Mo [Im-3m], ordered alloy with Sb on 1 of 16 Mo sites, neutral Mo15Sb cell of symmetry Pm-3m; PBEsol; mean lattice constant a (of the host's cell): 3.147 Å